Calculated properties

With HSE06, we obtain for NaNbSe2 in #194 a calculated least direct gap of 1.57 eV and a calculated band gap with spin-orbit coupling of 0.99 eV.
With HSE06, we obtain for LuTe2 in Pnnm a calculated least direct gap of 1.53 eV and a calculated band gap with spin-orbit coupling of 0.56 eV.